DFT results

ScCrO4 (I41/amd) | r2SCAN | shortest Cr–O bond length 1.69 angstrom | shortest Sc–O bond length 2.14 angstrom
NbCrP (Pnma, orthorhombic) | r2SCAN | shortest Cr–P bond length 2.33 angstrom | shortest Nb–P bond length 2.60 angstrom
MnTe₂ (manganese ditelluride) (P3̄m1, trigonal) | r2SCAN+rVV10 | shortest Mn–Te bond length 2.72 angstrom
BiAs₂ (C2/m, monoclinic) | r2SCAN+rVV10 | first-neighbor distance r(As–As) 2.43 angstrom | shortest Bi–As bond length 2.75 angstrom
Ni₃Sb₄O₆F₆ (I4̄3m, cubic) | r2SCAN+U | shortest Sb–O bond length 1.99 angstrom | shortest Ni–O bond length 2.02 angstrom | shortest Ni–F bond length 2.03 angstrom
Ta2O5 (C2) | r2SCAN | shortest Ta–O bond length 1.89 angstrom
MoAs2 (C2/m) | r2SCAN | first-neighbor distance r(As–As) 2.44 angstrom | shortest Mo–As bond length 2.58 angstrom
Pd₃P₂S₈ (palladium thiophosphate) (P3̄m1, trigonal) | r2SCAN+rVV10 | shortest P–S bond length 1.91 angstrom | shortest Pd–S bond length 2.35 angstrom
BeGeP₂ (I4̄2d, tetragonal) | r2SCAN | shortest Be–P bond length 2.17 angstrom | shortest Ge–P bond length 2.33 angstrom
Bi₁₂VO₂₀ (I23, cubic) | r2SCAN+U | shortest V–O bond length 1.73 angstrom | shortest Bi–O bond length 2.11 angstrom
Zr3Te (I-4) | r2SCAN | shortest Zr–Te bond length 2.90 angstrom
pyroxene-type BiGaO₃ | r2SCAN | shortest Ga–O bond length 1.85 angstrom | shortest Bi–O bond length 2.17 angstrom
C13H12Cl2N4OPb (P-1) | r2SCAN+rVV10 | shortest Pb–N bond length 2.59 angstrom
BaSnSi3O9 (P-6c2) | r2SCAN | shortest Si–O bond length 1.61 angstrom | shortest Sn–O bond length 2.04 angstrom | shortest Ba–O bond length 2.77 angstrom
MgCdSi₂P₄ (I4̄, tetragonal) | r2SCAN | shortest Si–P bond length 2.25 angstrom | shortest Mg–P bond length 2.54 angstrom | shortest Cd–P bond length 2.57 angstrom
C₁₄H₁₄CoN₂O₈ (P1̄, triclinic) | r2SCAN+rVV10 | shortest H–O bond length 0.98 angstrom | shortest H–C bond length 1.08 angstrom | shortest C–O bond length 1.26 angstrom | shortest N–O bond length 1.32 angstrom | first-neighbor distance r(C–C) 1.33 angstrom | shortest Co–O bond length 2.06 angstrom
AgBi₃S₅ (C2/m, monoclinic) | r2SCAN | shortest Ag–S bond length 2.55 angstrom | shortest Bi–S bond length 2.59 angstrom
MoGe2 (Pnma) | r2SCAN | first-neighbor distance r(Ge–Ge) 2.53 angstrom | shortest Mo–Ge bond length 2.58 angstrom
HfTi3C4 (Pm-3m) | r2SCAN | shortest Hf–C bond length 2.21 angstrom | shortest Ti–C bond length 2.21 angstrom
CaCu₃Co₄O₁₂ (Im3̄, cubic) | r2SCAN+U | shortest Cu–O bond length 1.83 angstrom | shortest Co–O bond length 1.90 angstrom | shortest Ca–O bond length 2.52 angstrom
TlCaSCl (R3m, rhombohedral) | r2SCAN+rVV10 | shortest Ca–S bond length 2.78 angstrom | shortest Ca–Cl bond length 2.80 angstrom | shortest Tl–S bond length 2.98 angstrom
Sc2CrC3 (Pbam) | r2SCAN | first-neighbor distance r(C–C) 1.48 angstrom | shortest Cr–C bond length 1.98 angstrom | shortest Sc–C bond length 2.22 angstrom
CaS₂O₆ (R3, rhombohedral) | r2SCAN+rVV10 | shortest S–O bond length 1.46 angstrom | shortest Ca–O bond length 2.35 angstrom
ZrPtBi (I4/mmm, tetragonal) | r2SCAN+rVV10 | shortest Zr–Pt bond length 2.78 angstrom | shortest Zr–Bi bond length 3.21 angstrom
Magnéli phase tetravanadium heptoxide | r2SCAN+U | shortest V–O bond length 1.74 angstrom
HgTcBr₄ (P1̄, triclinic) | r2SCAN+rVV10 | first-neighbor distance r(Tc–Tc) 2.13 angstrom | shortest Tc–Br bond length 2.49 angstrom | shortest Hg–Br bond length 2.68 angstrom
Cs2NaCoCl6 (Immm) | r2SCAN+U+rVV10 | shortest Co–Cl bond length 2.37 angstrom | shortest Na–Cl bond length 2.73 angstrom | shortest Cs–Cl bond length 3.60 angstrom
Ta₂PtSe₂S₄ (C2/m, monoclinic) | r2SCAN+rVV10 | shortest Pt–S bond length 2.34 angstrom | shortest Pt–Se bond length 2.46 angstrom | shortest Ta–S bond length 2.48 angstrom
BaSrAs (P3m1) | r2SCAN+rVV10 | shortest Sr–As bond length 3.09 angstrom | shortest Ba–As bond length 3.21 angstrom
CaV₄O₆ (Cmcm, orthorhombic) | r2SCAN | shortest V–O bond length 1.92 angstrom | shortest Ca–O bond length 2.30 angstrom
Li₂WBr₆ (R3̄, rhombohedral) | r2SCAN+U+rVV10 | shortest W–Br bond length 2.56 angstrom | shortest Li–Br bond length 2.70 angstrom
LuNiO₃ (lutetium nickelate) (Imma, orthorhombic) | r2SCAN | shortest Ni–O bond length 1.90 angstrom | shortest Lu–O bond length 2.17 angstrom